isotropic Eliashberg theory in PBEsol run on Mg2ScO3 (space group Immm) finished: superconducting temperature by isotropic Eliashberg theory = 0.0 K
isotropic Eliashberg theory in r2SCAN run on LaRhCd3 (space group Pnma), spin-orbit: if heavy finished: superconducting temperature by isotropic Eliashberg theory = 1.3 K
Eliashberg theory (on r2SCAN's linear response, with PBEsol's spin-orbit correction) run on KAuSn (space group Pnma), spin-orbit: if heavy finished: superconducting temperature by isotropic Eliashberg theory = 0.0 K, superconducting temperature by anisotropic Eliashberg theory in r2SCAN, with any correction for spin-orbit coupling = 0.0 K, electron-phonon coupling λ = 0.35, logarithmic mean energy of the phonons that couple in r2SCAN, with any correction for spin-orbit coupling = 7.5 meV, Sommerfeld coefficient γ in r2SCAN, with any correction for spin-orbit coupling = 2.75 mJ/(mol K²), product of λ and the phonons' mean square energy in r2SCAN, with any correction for spin-orbit coupling = 32 meV²
isotropic Eliashberg theory in PBEsol run on TiNbB2 (space group Amm2) finished: superconducting temperature by isotropic Eliashberg theory = 0.0 K
isotropic Eliashberg theory in r2SCAN run on cubic perovskite BaNbO3 (space group Pm-3m) finished: superconducting temperature by isotropic Eliashberg theory = 0.0 K
isotropic Eliashberg theory in PBEsol run on Ba3ZnGa (space group Cmcm) finished: superconducting temperature by isotropic Eliashberg theory = 0.0 K
isotropic Eliashberg theory in r2SCAN run on Sr2Ag5Zn5 (space group Pmmm) finished: superconducting temperature by isotropic Eliashberg theory = 0.8 K
Eliashberg theory (on r2SCAN's linear response, with PBEsol's spin-orbit correction) run on HfTi2N3 (space group P-3m1), spin-orbit: if heavy finished: superconducting temperature by isotropic Eliashberg theory = 11.7 K, superconducting temperature by anisotropic Eliashberg theory in r2SCAN, with any correction for spin-orbit coupling = 11.9 K, electron-phonon coupling λ = 0.80, logarithmic mean energy of the phonons that couple in r2SCAN, with any correction for spin-orbit coupling = 29.1 meV, Sommerfeld coefficient γ in r2SCAN, with any correction for spin-orbit coupling = 9.13 mJ/(mol K²), London penetration depth without defects in r2SCAN, with any correction for spin-orbit coupling = 40 nm